DFT results

We ran LDA on r²SCAN geometries on the CTB on (111) in platinum [Fm-3m] (ε_∥ = +2% (biaxial, in-plane, tension positive)) (remark: not checked against measurements) and found that its fault energy per unit area is 195 mJ/m².